Relaxed structures from a DFT study of these cases:
- tetrakis(dimethylamido)hafnium adsorbed on a full inhibitor layer of bis(dimethylamino)dimethylsilane (bound by SiMe2(NMe2)2 + H* → SiC4H12N* + C2H7N; 2.0 per nm²) on amorphous MoO3 with 4.1 OH per nm² (a model of molybdenum's native oxide)
- the reaction O-H* + Hf(NMe2)4 → O-Hf(NMe2)3* + HNMe2 (Hf(NMe2)4 = tetrakis(dimethylamido)hafnium) at a full inhibitor layer of bis(dimethylamino)dimethylsilane (bound by SiMe2(NMe2)2 + H* → SiC4H12N* + C2H7N; 2.0 per nm²) on amorphous MoO3 with 4.1 OH per nm² (a model of molybdenum's native oxide)
- the reaction O-[C4H12NSi]* + Hf(NMe2)4 → O-Hf(NMe2)3* + [C4H12NSi]NMe2 (Hf(NMe2)4 = tetrakis(dimethylamido)hafnium) at a full inhibitor layer of bis(dimethylamino)dimethylsilane (bound by SiMe2(NMe2)2 + H* → SiC4H12N* + C2H7N; 2.0 per nm²) on amorphous MoO3 with 4.1 OH per nm² (a model of molybdenum's native oxide)
- tetrakis(dimethylamido)hafnium adsorbed on a full inhibitor layer of bis(dimethylamino)dimethylsilane (bound by SiMe2(NMe2)2 + H* → SiC4H12N* + C2H7N; 2.0 per nm²), less one molecule per cell, on amorphous MoO3 with 4.1 OH per nm² (a model of molybdenum's native oxide)
- the reaction O-H* + Hf(NMe2)4 → O-Hf(NMe2)3* + HNMe2 (Hf(NMe2)4 = tetrakis(dimethylamido)hafnium) at a full inhibitor layer of bis(dimethylamino)dimethylsilane (bound by SiMe2(NMe2)2 + H* → SiC4H12N* + C2H7N; 2.0 per nm²), less one molecule per cell, on amorphous MoO3 with 4.1 OH per nm² (a model of molybdenum's native oxide)
- the reaction O-[C4H12NSi]* + Hf(NMe2)4 → O-Hf(NMe2)3* + [C4H12NSi]NMe2 (Hf(NMe2)4 = tetrakis(dimethylamido)hafnium) at a full inhibitor layer of bis(dimethylamino)dimethylsilane (bound by SiMe2(NMe2)2 + H* → SiC4H12N* + C2H7N; 2.0 per nm²), less one molecule per cell, on amorphous MoO3 with 4.1 OH per nm² (a model of molybdenum's native oxide)
- the reaction Hf(NMe2)4 → Hf(NMe2)3* + NMe2* (Hf(NMe2)4 = tetrakis(dimethylamido)hafnium) at a full inhibitor layer of bis(dimethylamino)dimethylsilane (bound by SiMe2(NMe2)2 + H* → SiC4H12N* + C2H7N; 2.0 per nm²), less one molecule per cell, on amorphous MoO3 with 4.1 OH per nm² (a model of molybdenum's native oxide)

They can include metastable forms and reference structures, such as a clean host or a free molecule. Learned potentials proposed many of the starting structures, and made any amorphous part.

A slab (C16H52HfMo24N6O75Si2), relaxed in r2SCAN+rVV10 with the first 43 atoms held:
176
Lattice="13 0 0 -6.5 11.2583 0 0 0 30" pbc="T T F"
O -2.151 4.494 6
O -0.95 9.185 7.229
O 8.567 1.091 7.396
Mo -2.117 4.834 7.626
O -1.539 6.527 7.747
O 6.435 5.624 7.984
O 9.152 5.327 8.115
O -0.499 4.087 8.322
O 10.257 3.019 8.43
O 5.813 8.746 8.506
O 2.169 2.164 8.592
O 3.189 4.625 8.637
Mo -1.074 8.255 8.609
O 0.763 7.199 8.722
Mo 8.963 1.84 8.828
O 2.924 8.847 8.979
O 7.749 3.328 9.081
Mo 7.602 5.463 9.164
O -2.623 8.65 9.317
O 4.824 2.537 9.488
Mo 2.947 3.269 9.6
O 0.022 9.267 9.84
O 9.829 0.616 9.915
O -0.38 1.605 9.937
O 7.693 7.056 9.885
Mo 1.635 8.255 9.87
Mo -0.291 3.282 9.985
O -5.095 9.765 10.029
O 7.378 1.193 10.089
Mo 6.277 8.704 10.109
O -2.503 11.09 10.23
Mo 6.331 2.698 10.397
O 1.331 3.843 10.587
O 6.424 4.612 10.554
O -1.199 6.78 10.633
O 5.244 7.024 10.683
O 5.21 9.742 10.908
Mo -3.538 9.984 10.949
O 9.081 5.018 10.977
O -1.529 3.874 11.064
O 2.178 7.141 11.236
O 3.85 4.557 11.278
O 2.118 9.838 11.312
O 3.053 2.062 11.464
Mo 9.023 0.255 11.618
O 9.076 2.457 11.703
Mo 4.906 5.759 11.878
O -2.683 8.61 12.002
O 5.98 2.434 12.055
Mo 9.659 4.043 12.294
Mo -1.502 7.234 12.256
O 7.246 8.299 12.349
O -4.086 10.907 12.345
O 10.336 0.207 12.642
O 0.166 7.71 12.784
O 7.558 0.519 12.857
O 6.116 5.085 13.034
O -2.162 5.768 12.95
Mo 2.786 1.716 13.149
O 0.899 2.111 13.077
O 3.919 6.671 13.091
Mo 1.976 7.047 13.204
O 11.084 3.123 13.514
O 4.565 0.74 13.62
O 8.571 4.385 13.619
O 1.497 5.56 13.83
O 3.375 3.102 13.895
Mo 6.296 1.162 13.997
Mo 7.199 8.365 14.084
Mo -0.523 2.298 14.264
O -1.819 8.037 14.514
O 2.196 8.177 14.486
O 5.808 9.3 14.624
O 6.587 2.818 14.665
O 7.121 6.708 14.741
O 12 0.713 14.831
Mo 6.719 4.764 14.843
O -4.321 9.034 14.809
O 2.185 0.755 14.936
H 2.887 9.507 14.908
H -2.191 10.76 15.061
O 3.365 10.334 15.219
O 6.568 0.179 15.338
O -0.039 3.182 15.62
O 5.271 4.953 15.647
O -2.458 10.394 15.926
Mo -2.599 8.31 16.019
Mo 4.909 10.41 16.175
H 1.489 6.738 16.324
O 7.916 4.71 16.354
O -3.489 6.849 16.351
H 0.281 5.442 16.454
H 1.482 9.029 16.542
Mo -4.356 11.078 16.457
O -6.097 10.699 16.658
C 1.104 5.948 16.969
H 1.901 5.21 17.107
O 4.806 9.035 17.134
H 5.073 1.755 17.243
H 6.822 2.045 17.305
O -1.289 8.146 17.285
O 10.966 0.463 17.365
H 5.695 3.404 17.416
O -3.917 9.294 17.401
H 0.821 10.311 17.529
H -4.69 8.743 17.637
C 1.251 9.309 17.57
O 2.51 0.921 17.678
C 5.853 2.367 17.717
Mo 8.203 5.74 17.86
O 7.357 7.219 17.887
H 4.643 5.582 17.975
H 2.19 9.339 18.128
H -0.308 2.659 18.204
H -2.437 6.308 18.288
N 0.692 6.501 18.258
Si 0.073 8.093 18.295
H 9.599 2.823 18.454
O -3.114 5.765 18.72
H 4.762 7.177 18.727
C 4.328 6.176 18.835
H 3.234 6.298 18.783
H -0.52 4.866 18.877
Si 11.087 0.984 18.966
H 0.553 1.347 18.978
H 8.639 1.467 19.024
C -0.345 1.962 19.044
O 7.341 4.765 19.036
H 4.864 0.364 19.149
H 6.629 0.298 19.245
C 9.566 2.019 19.195
N 5.804 2.242 19.155
C 0.334 5.469 19.212
H 1.179 4.782 19.348
C 5.746 0.866 19.577
H 5.734 9.121 19.719
H 6.7 10.597 19.784
H 3.145 2.77 19.92
H -0.299 2.535 19.974
C -0.555 8.499 19.994
H -1.009 9.491 19.99
N 4.632 10.904 20.03
N 4.716 5.552 20.077
H 3.281 9.277 20.14
H 9.514 2.483 20.181
H 0.088 5.901 20.183
C 5.829 10.099 20.209
H -1.317 7.791 20.327
Hf 5.878 3.86 20.418
H 2.564 10.875 20.412
C 3.454 10.268 20.584
H 5.678 0.796 20.666
H 0.256 8.5 20.727
C 3.109 2.639 21.003
H 2.863 1.583 21.2
C 4.26 6.299 21.222
H 3.159 6.36 21.244
H 4.638 7.332 21.209
H 6.022 9.93 21.276
H 2.271 3.237 21.399
N 4.361 3.011 21.621
H 3.565 10.127 21.667
H 7.342 5.997 21.756
N 7.261 3.903 21.919
H 8.888 5.238 22.143
H 4.581 5.826 22.156
H 7.415 1.851 22.305
C 7.805 5.182 22.324
H 8.935 2.743 22.486
C 7.846 2.8 22.637
C 4.307 2.839 23.048
H 4.079 1.796 23.322
H 7.634 5.38 23.393
H 5.254 3.122 23.507
H 3.51 3.454 23.498
H 7.681 2.883 23.723

A slab (C16H52HfMo24N6O75Si2), relaxed in r2SCAN+rVV10 with the first 43 atoms held:
176
Lattice="13 0 0 -6.5 11.2583 0 0 0 30" pbc="T T F"
O -2.151 4.494 6
O -0.95 9.185 7.229
O 8.567 1.091 7.396
Mo -2.117 4.834 7.626
O -1.539 6.527 7.747
O 6.435 5.624 7.984
O 9.152 5.327 8.115
O -0.499 4.087 8.322
O 10.257 3.019 8.43
O 5.813 8.746 8.506
O 2.169 2.164 8.592
O 3.189 4.625 8.637
Mo -1.074 8.255 8.609
O 0.763 7.199 8.722
Mo 8.963 1.84 8.828
O 2.924 8.847 8.979
O 7.749 3.328 9.081
Mo 7.602 5.463 9.164
O -2.623 8.65 9.317
O 4.824 2.537 9.488
Mo 2.947 3.269 9.6
O 0.022 9.267 9.84
O 9.829 0.616 9.915
O -0.38 1.605 9.937
O 7.693 7.056 9.885
Mo 1.635 8.255 9.87
Mo -0.291 3.282 9.985
O -5.095 9.765 10.029
O 7.378 1.193 10.089
Mo 6.277 8.704 10.109
O -2.503 11.09 10.23
Mo 6.331 2.698 10.397
O 1.331 3.843 10.587
O 6.424 4.612 10.554
O -1.199 6.78 10.633
O 5.244 7.024 10.683
O 5.21 9.742 10.908
Mo -3.538 9.984 10.949
O 9.081 5.018 10.977
O -1.529 3.874 11.064
O 2.178 7.141 11.236
O 3.85 4.557 11.278
O 2.118 9.838 11.312
O 3.007 2.063 11.47
Mo 9.009 0.255 11.621
O 9.07 2.465 11.703
Mo 4.914 5.755 11.88
O -2.702 8.593 11.964
O 5.964 2.44 12.054
Mo 9.668 4.046 12.287
Mo -1.491 7.244 12.254
O 7.305 8.243 12.297
O -4.086 10.893 12.357
O 10.322 0.219 12.65
O 7.534 0.526 12.84
O 0.189 7.697 12.763
O 0.771 1.974 13.028
O -2.143 5.782 12.967
Mo 2.689 1.708 13.144
O 6.125 5.131 13.059
O 3.902 6.657 13.098
Mo 1.967 6.972 13.207
O 11.06 3.081 13.54
O 8.588 4.407 13.611
O 4.51 0.831 13.661
O 1.446 5.457 13.724
O 3.18 3.12 13.91
Mo 6.28 1.199 13.985
Mo 7.228 8.379 14.023
Mo -0.599 2.175 14.278
O -1.758 8.241 14.359
O 5.826 9.358 14.446
O 6.63 2.837 14.648
O 2.116 8.002 14.589
O 7.119 6.766 14.766
O -4.3 9.086 14.751
O 2.022 0.766 14.927
Mo 6.781 4.795 14.876
H 2.799 9.326 14.947
O 11.821 0.667 14.961
H -2.318 11.017 14.991
O 3.31 10.157 15.215
O 6.551 0.205 15.319
O -0.025 3.069 15.598
O 5.332 4.926 15.693
O -2.541 10.589 15.847
H 0.149 6.599 15.932
Mo -2.551 8.503 15.864
Mo 4.879 10.154 16.138
O -3.269 6.989 16.213
O 8.012 4.787 16.319
H 0.247 4.881 16.392
Mo -4.455 11.085 16.448
O 6.834 10.553 16.63
C 0.458 5.899 16.707
O 4.867 8.611 16.806
H 1.524 6.02 16.888
H 6.561 1.842 17.108
O -1.107 8.556 17.062
H 4.785 1.929 17.154
H 1.945 8.343 17.286
H 5.759 3.378 17.435
O -3.837 9.358 17.351
H 10.042 2.829 17.469
H 3.897 6.144 17.515
C 5.708 2.298 17.626
O 4.366 11.188 17.553
O 2.309 0.962 17.665
H -4.499 8.701 17.693
H -1.307 5.983 17.822
Mo 8.454 5.671 17.929
H 3.55 4.472 18.009
N -0.295 6.199 17.965
H 8.637 1.963 18.098
O 7.801 7.258 18.144
H -0.079 1.987 18.242
Si -0.259 8.011 18.328
C 1.494 8.579 18.252
C 9.634 2.33 18.353
C 3.757 5.479 18.38
O -2.886 5.602 18.434
H 1.529 9.666 18.367
H 0.26 4.305 18.709
H 6.376 0.033 18.925
Si 10.77 0.97 18.859
H 2.863 5.836 18.918
H 4.621 0.248 18.957
H 5.292 7.548 18.962
H 2.114 8.145 19.041
C -0.485 1.527 19.147
N 5.733 2.034 19.052
H 9.527 3.075 19.142
O 7.579 4.674 19.112
C 0.098 5.312 19.092
N 4.896 5.5 19.246
C 5.567 0.641 19.362
H 0.183 0.703 19.405
H 1.015 5.673 19.553
H 3.183 1.991 19.812
H -0.712 5.3 19.819
C 5.171 6.809 19.766
H -2.116 7.759 19.898
C -1.137 8.243 19.932
H -0.45 2.255 19.961
Hf 5.859 3.794 20.038
H 2.088 3.341 20.128
H -1.291 9.308 20.117
N 10.139 0.129 20.206
H 8.319 1.175 20.336
H 5.303 10.103 20.28
H 5.574 0.486 20.445
H 6.085 6.81 20.366
H 4.342 7.156 20.41
C 2.876 2.707 20.572
H 1.702 10.703 20.703
C 8.838 0.337 20.802
H -0.57 7.835 20.771
H 3.775 9.356 20.751
C 4.361 10.283 20.803
N 3.988 3.49 21.038
H 2.392 2.164 21.402
H 8.054 5.524 21.43
H 2.822 5.148 21.645
N 6.859 3.844 21.826
H 8.929 0.552 21.875
H 4.588 10.473 21.861
C 3.574 4.439 22.038
C 7.868 4.8 22.224
H 4.427 5.017 22.402
H 8.827 4.307 22.451
H 5.867 2.145 22.56
C 6.603 2.886 22.879
H 3.107 3.936 22.9
H 7.569 5.351 23.13
H 7.521 2.354 23.174
H 6.207 3.372 23.786

A slab (C16H52HfMo24N6O75Si2), relaxed in r2SCAN+rVV10 with the first 43 atoms held:
176
Lattice="13 0 0 -6.5 11.2583 0 0 0 30" pbc="T T F"
O -2.151 4.494 6
O -0.95 9.185 7.229
O 8.567 1.091 7.396
Mo -2.117 4.834 7.626
O -1.539 6.527 7.747
O 6.435 5.624 7.984
O 9.152 5.327 8.115
O -0.499 4.087 8.322
O 10.257 3.019 8.43
O 5.813 8.746 8.506
O 2.169 2.164 8.592
O 3.189 4.625 8.637
Mo -1.074 8.255 8.609
O 0.763 7.199 8.722
Mo 8.963 1.84 8.828
O 2.924 8.847 8.979
O 7.749 3.328 9.081
Mo 7.602 5.463 9.164
O -2.623 8.65 9.317
O 4.824 2.537 9.488
Mo 2.947 3.269 9.6
O 0.022 9.267 9.84
O 9.829 0.616 9.915
O -0.38 1.605 9.937
O 7.693 7.056 9.885
Mo 1.635 8.255 9.87
Mo -0.291 3.282 9.985
O -5.095 9.765 10.029
O 7.378 1.193 10.089
Mo 6.277 8.704 10.109
O -2.503 11.09 10.23
Mo 6.331 2.698 10.397
O 1.331 3.843 10.587
O 6.424 4.612 10.554
O -1.199 6.78 10.633
O 5.244 7.024 10.683
O 5.21 9.742 10.908
Mo -3.538 9.984 10.949
O 9.081 5.018 10.977
O -1.529 3.874 11.064
O 2.178 7.141 11.236
O 3.85 4.557 11.278
O 2.118 9.838 11.312
O 3.051 2.062 11.465
Mo 9.026 0.251 11.621
O 9.082 2.46 11.704
Mo 4.898 5.764 11.885
O -2.698 8.599 11.988
O 5.973 2.428 12.053
Mo 9.667 4.044 12.289
Mo -1.499 7.241 12.253
O 7.242 8.288 12.358
O -4.083 10.9 12.351
O 10.335 0.204 12.654
O 7.557 0.519 12.838
O 0.173 7.726 12.769
O 0.864 2.048 13.047
O 6.094 5.096 13.044
O -2.152 5.778 12.959
Mo 2.772 1.718 13.147
O 3.904 6.678 13.096
Mo 1.965 7.04 13.21
O 11.087 3.115 13.518
O 8.579 4.393 13.615
O 4.538 0.776 13.654
O 1.467 5.547 13.805
O 3.3 3.128 13.892
Mo 6.303 1.158 13.997
Mo 7.195 8.375 14.09
Mo -0.533 2.262 14.255
O -1.799 8.121 14.449
O 2.161 8.137 14.528
O 5.799 9.314 14.617
O 6.64 2.774 14.666
Mo 6.761 4.778 14.849
O 7.118 6.735 14.782
O -4.321 9.06 14.802
O 11.952 0.702 14.877
O 2.137 0.779 14.952
H 2.833 9.453 14.952
H -2.231 10.861 15.041
O 6.576 0.137 15.314
O 3.332 10.276 15.26
O 0.004 3.163 15.578
O 5.353 4.865 15.736
O -2.481 10.464 15.902
Mo -2.57 8.387 15.957
Mo 4.887 10.378 16.185
O 8.061 4.704 16.348
H 0.991 6.625 16.287
O -3.401 6.891 16.291
Mo -4.381 11.099 16.467
H -0.088 5.279 16.678
O -6.11 10.688 16.668
C 0.76 5.87 17.041
H 1.922 8.76 16.993
H 1.616 5.19 17.107
O 4.843 8.984 17.129
H 5.063 1.894 17.244
O -1.228 8.264 17.19
H 6.833 1.701 17.263
H 0.948 10.193 17.307
O 10.94 0.405 17.408
O -3.886 9.316 17.393
H 6.112 3.292 17.502
O 2.465 0.945 17.697
C 5.991 2.226 17.732
H -4.628 8.739 17.658
Mo 8.493 5.666 17.818
C 1.334 9.275 17.756
H 4.415 6.357 17.885
H -2.074 6.204 18.02
O 7.568 7.088 18.008
H 3.947 4.657 18.075
H -0.764 2.999 18.206
N 0.493 6.505 18.328
Si -0.001 8.14 18.339
H 0.47 1.799 18.546
O -2.746 5.702 18.506
C 4.111 5.592 18.613
H 2.014 9.533 18.572
C -0.477 2.208 18.902
H 9.319 2.519 18.864
Si 11.177 0.946 18.988
H 4.767 0.282 19.06
O 7.841 4.605 19.082
H 3.161 5.93 19.052
N 5.946 2.018 19.167
H 0.004 11.244 19.227
H 8.713 0.93 19.291
H 6.497 9.459 19.271
H 1.118 4.811 19.364
H -0.624 5.058 19.435
C 0.34 5.578 19.433
C 5.687 0.653 19.536
C 9.527 1.635 19.471
N 5.124 5.435 19.623
H -5.819 11.051 19.622
H 3.398 2.442 19.757
H 5.609 7.46 19.79
H -0.315 2.654 19.886
H 3.95 9.131 19.899
H -1.392 9.419 19.912
C -0.775 8.523 19.984
C 6.448 10.316 19.957
N 5.12 10.905 20.014
Hf 6.24 3.715 20.183
H -1.424 7.701 20.296
H 0.453 6.091 20.39
C 5.315 6.615 20.423
H 9.492 1.944 20.519
H 5.572 0.561 20.619
H 2.432 3.685 20.586
C 4.125 9.997 20.552
C 3.199 2.909 20.721
H 3.175 10.512 20.697
H -0.028 8.688 20.765
H 4.388 6.896 20.945
H 6.747 9.97 20.955
H 6.095 6.46 21.176
N 4.404 3.457 21.298
H 2.763 2.153 21.391
H 8.438 5.402 21.522
H 4.453 9.618 21.528
N 7.35 3.642 21.89
H 9.353 4.143 22.348
C 8.359 4.607 22.267
H 3.431 4.976 22.391
C 4.133 4.14 22.537
H 6.464 1.863 22.562
C 7.253 2.563 22.846
H 8.194 1.996 22.922
H 5.055 4.527 22.972
H 8.136 5.071 23.241
H 3.661 3.459 23.259
H 7.018 2.933 23.857

A slab (C16H52HfMo24N6O75Si2), relaxed in r2SCAN+rVV10 with the first 43 atoms held:
176
Lattice="13 0 0 -6.5 11.2583 0 0 0 30" pbc="T T F"
O -2.151 4.494 6
O -0.95 9.185 7.229
O 8.567 1.091 7.396
Mo -2.117 4.834 7.626
O -1.539 6.527 7.747
O 6.435 5.624 7.984
O 9.152 5.327 8.115
O -0.499 4.087 8.322
O 10.257 3.019 8.43
O 5.813 8.746 8.506
O 2.169 2.164 8.592
O 3.189 4.625 8.637
Mo -1.074 8.255 8.609
O 0.763 7.199 8.722
Mo 8.963 1.84 8.828
O 2.924 8.847 8.979
O 7.749 3.328 9.081
Mo 7.602 5.463 9.164
O -2.623 8.65 9.317
O 4.824 2.537 9.488
Mo 2.947 3.269 9.6
O 0.022 9.267 9.84
O 9.829 0.616 9.915
O -0.38 1.605 9.937
O 7.693 7.056 9.885
Mo 1.635 8.255 9.87
Mo -0.291 3.282 9.985
O -5.095 9.765 10.029
O 7.378 1.193 10.089
Mo 6.277 8.704 10.109
O -2.503 11.09 10.23
Mo 6.331 2.698 10.397
O 1.331 3.843 10.587
O 6.424 4.612 10.554
O -1.199 6.78 10.633
O 5.244 7.024 10.683
O 5.21 9.742 10.908
Mo -3.538 9.984 10.949
O 9.081 5.018 10.977
O -1.529 3.874 11.064
O 2.178 7.141 11.236
O 3.85 4.557 11.278
O 2.118 9.838 11.312
O 2.99 2.059 11.464
Mo 9.023 0.256 11.628
O 9.071 2.445 11.686
Mo 4.892 5.77 11.884
O -2.686 8.597 11.986
O 5.995 2.458 12.061
Mo 9.658 4.034 12.284
Mo -1.506 7.225 12.259
O 7.335 8.264 12.312
O -4.093 10.887 12.354
O 10.323 0.201 12.672
O 0.17 7.724 12.765
O 7.552 0.525 12.888
O -2.15 5.741 12.937
O 6.113 5.112 13.048
Mo 2.716 1.695 13.146
O 0.806 1.923 13.127
O 3.91 6.678 13.086
Mo 1.95 7.058 13.213
O 4.564 0.827 13.509
O 11.042 3.056 13.522
O 8.561 4.387 13.589
O 1.485 5.568 13.835
O 3.231 3.106 13.898
Mo 6.251 1.206 13.96
Mo 7.288 8.397 14.042
Mo -0.577 2.274 14.331
O -1.795 7.98 14.447
O 2.204 8.166 14.506
O 5.964 9.471 14.474
O 6.542 2.862 14.636
O 7.092 6.765 14.759
O -4.22 9.032 14.779
Mo 6.718 4.795 14.855
O 2.292 0.715 14.975
H 2.998 9.409 15.015
O 11.907 0.834 15.202
O 6.42 0.234 15.36
O 3.508 10.199 15.368
O 0.014 3.349 15.49
O 5.299 4.994 15.704
H -1.548 10.792 15.717
Mo -2.535 8.25 15.977
O -2.336 10.313 16.061
O 7.996 4.668 16.225
H 9.801 2.614 16.307
O -3.464 6.81 16.288
Mo 5.092 10.2 16.273
H 8.919 1.099 16.451
Mo -4.219 11.025 16.48
O -5.971 10.63 16.664
H 0.981 6.072 16.891
H 1.926 8.387 16.94
O 5.185 8.639 16.876
C 9.309 1.947 17.02
O -1.156 8.06 17.143
H 1.134 9.942 17.168
H 8.462 2.483 17.449
O -3.845 9.193 17.385
H -0.355 5.072 17.472
H -0.489 2.575 17.632
H 4.068 4.188 17.65
H 3.531 6.417 17.574
O 2.597 0.874 17.704
H -4.574 8.612 17.681
C 1.427 9.019 17.676
Mo 8.572 5.509 17.804
C 0.568 5.577 17.774
O 4.555 11.135 17.75
H 1.287 4.814 18.093
Si 10.497 1.371 18.326
O -2.831 5.219 18.327
O 7.875 7.053 18.423
Si -0.035 8.144 18.392
H 2.155 9.266 18.454
C -0.947 2.332 18.593
C 3.809 6.527 18.632
H 5.386 3.596 18.678
C 4.513 4.251 18.65
N 0.328 6.539 18.845
H 4.115 7.56 18.788
H 7.804 0.784 18.902
O 7.612 4.575 19.003
N 4.875 5.614 18.97
H -1.141 3.271 19.113
H -0.215 1.75 19.16
H 2.896 6.336 19.22
H 3.765 3.855 19.357
H -1.11 10.084 19.425
H 6.228 9.957 19.489
H -5.196 9.184 19.719
N 9.662 1.173 19.808
C -0.863 9.077 19.77
C 8.278 0.751 19.884
H -1.054 5.373 19.954
Hf 6.586 6.163 20.043
C -0.11 5.919 20.078
H -1.799 8.596 20.067
C 6.835 9.361 20.186
H -3.493 6.423 20.286
H 1.688 10.983 20.266
H 0.646 5.203 20.425
N 6.187 8.116 20.53
H 7.711 1.408 20.557
H 4.262 8.994 20.566
H -0.227 9.171 20.653
H 9.225 4.141 20.763
H 5.994 3.361 20.859
H -0.242 6.669 20.861
H 11.352 1.469 21.017
C 10.326 1.112 21.093
N 8.882 6.197 21.058
H 6.998 9.982 21.082
C 4.92 8.37 21.191
H 4.386 7.438 21.402
H 10.35 0.089 21.495
C 9.299 4.878 21.563
H -4.178 8.209 21.676
H 9.801 1.739 21.826
C 5.828 3.799 21.844
N 6.069 5.224 21.831
H -2.672 4.901 21.94
H 4.797 3.562 22.148
C -3.927 7.232 22.086
H 5.062 8.902 22.145
H 8.63 4.588 22.374
H -2.894 7.246 22.454
H 6.497 3.283 22.553
H 8.409 7.027 22.925
C 5.92 5.787 23.148
H 6.095 6.863 23.135
H 4.91 5.613 23.552
H 6.623 5.332 23.867

A slab (C16H52HfMo24N6O75Si2), relaxed in r2SCAN+rVV10 with the first 43 atoms held:
176
Lattice="13 0 0 -6.5 11.2583 0 0 0 30" pbc="T T F"
O -2.151 4.494 6
O -0.95 9.185 7.229
O 8.567 1.091 7.396
Mo -2.117 4.834 7.626
O -1.539 6.527 7.747
O 6.435 5.624 7.984
O 9.152 5.327 8.115
O -0.499 4.087 8.322
O 10.257 3.019 8.43
O 5.813 8.746 8.506
O 2.169 2.164 8.592
O 3.189 4.625 8.637
Mo -1.074 8.255 8.609
O 0.763 7.199 8.722
Mo 8.963 1.84 8.828
O 2.924 8.847 8.979
O 7.749 3.328 9.081
Mo 7.602 5.463 9.164
O -2.623 8.65 9.317
O 4.824 2.537 9.488
Mo 2.947 3.269 9.6
O 0.022 9.267 9.84
O 9.829 0.616 9.915
O -0.38 1.605 9.937
O 7.693 7.056 9.885
Mo 1.635 8.255 9.87
Mo -0.291 3.282 9.985
O -5.095 9.765 10.029
O 7.378 1.193 10.089
Mo 6.277 8.704 10.109
O -2.503 11.09 10.23
Mo 6.331 2.698 10.397
O 1.331 3.843 10.587
O 6.424 4.612 10.554
O -1.199 6.78 10.633
O 5.244 7.024 10.683
O 5.21 9.742 10.908
Mo -3.538 9.984 10.949
O 9.081 5.018 10.977
O -1.529 3.874 11.064
O 2.178 7.141 11.236
O 3.85 4.557 11.278
O 2.118 9.838 11.312
O 2.99 2.062 11.467
Mo 9.025 0.254 11.63
O 9.08 2.448 11.684
Mo 4.89 5.77 11.888
O -2.675 8.606 11.998
O 5.996 2.446 12.058
Mo 9.664 4.034 12.277
Mo -1.503 7.228 12.257
O 7.362 8.27 12.318
O -4.093 10.884 12.354
O 10.331 0.203 12.669
O 0.167 7.729 12.771
O 7.566 0.528 12.889
O -2.154 5.751 12.943
O 6.088 5.114 13.048
Mo 2.728 1.701 13.148
O 0.796 1.887 13.118
O 3.897 6.685 13.094
Mo 1.953 7.048 13.211
O 4.54 0.86 13.528
O 11.053 3.069 13.521
O 8.555 4.382 13.577
O 1.468 5.556 13.814
O 3.18 3.134 13.901
Mo 6.256 1.192 13.973
Mo 7.296 8.41 14.045
Mo -0.575 2.257 14.316
O -1.801 7.991 14.493
O 2.184 8.143 14.525
O 5.962 9.485 14.459
O 6.583 2.802 14.652
Mo 6.775 4.805 14.85
O 7.114 6.788 14.776
O -4.219 9.055 14.804
O 2.279 0.732 14.995
H 2.967 9.38 14.985
O 11.87 0.828 15.189
O 6.393 0.167 15.344
O 3.485 10.173 15.335
O 0.041 3.317 15.478
H -1.569 10.798 15.733
O 5.421 4.936 15.817
Mo -2.561 8.288 16.004
O -2.359 10.336 16.108
H 9.491 2.267 16.216
O 8.17 4.598 16.199
Mo 5.067 10.208 16.234
O -3.487 6.846 16.335
Mo -4.253 11.052 16.501
H 8.571 0.849 16.685
H 0.797 6.062 16.695
O -6.005 10.662 16.673
H 1.87 8.401 16.86
O 5.186 8.648 16.85
C 9.05 1.751 17.073
H 3.436 6.231 17.164
O -1.2 8.092 17.201
H 1.081 9.936 17.176
H -0.574 5.146 17.332
O -3.898 9.219 17.417
H 8.276 2.397 17.488
H -0.779 2.669 17.525
H 3.76 3.995 17.5
C 0.412 5.549 17.58
C 1.408 9.004 17.644
O 2.555 0.909 17.725
Mo 8.522 5.516 17.742
H -4.647 8.639 17.662
O 4.497 11.117 17.721
H 1.077 4.704 17.791
C 3.637 6.411 18.229
Si 10.349 1.303 18.314
O 7.696 7.041 18.338
O -2.939 5.263 18.436
H 3.966 7.437 18.36
Si -0.023 8.099 18.384
H 2.172 9.238 18.389
C -1.17 2.391 18.506
H 5.176 3.483 18.455
C 4.285 4.11 18.451
N 4.633 5.49 18.691
N 0.356 6.458 18.725
H 2.676 6.264 18.752
O 7.438 4.573 18.87
H -0.366 1.868 19.03
H -1.412 3.311 19.039
H 7.727 0.573 19.059
H 3.61 3.76 19.245
H 5.887 9.933 19.408
H -1.034 9.963 19.604
H 7.457 9.156 19.651
N 9.614 1.057 19.846
Hf 6.405 6.131 19.84
H -1.037 5.374 19.91
C -0.757 8.94 19.871
C 8.271 0.54 20.003
C -0.025 5.795 19.958
C 6.47 9.304 20.092
H 0.667 4.969 20.162
H -1.665 8.429 20.2
H 3.893 8.903 20.226
H 9.194 6.521 20.327
N 5.816 8.034 20.336
H 1.773 10.756 20.356
H 6.143 3.213 20.548
H 7.712 1.133 20.74
H 8.967 4.199 20.727
H -0.062 8.988 20.712
H 0.027 6.489 20.799
H 11.351 1.463 20.95
C 4.491 8.255 20.887
N 8.523 6.236 21.039
H 3.943 7.316 21.009
H 6.594 9.872 21.029
C 10.356 1.042 21.088
H 10.47 0.023 21.488
C 5.706 3.598 21.47
C 8.973 4.924 21.541
N 5.712 5.047 21.486
H 4.684 3.198 21.56
H -4.671 8.224 21.704
H 9.838 1.638 21.853
H 4.534 8.75 21.87
H 9.982 4.989 21.962
C 8.559 7.242 22.112
H 6.283 3.188 22.314
H 8.283 4.594 22.317
H -3.46 7.271 22.599
C 5.26 5.544 22.764
H 5.31 6.632 22.803
H 7.805 6.991 22.859
H 4.223 5.24 22.974
H 5.875 5.143 23.585
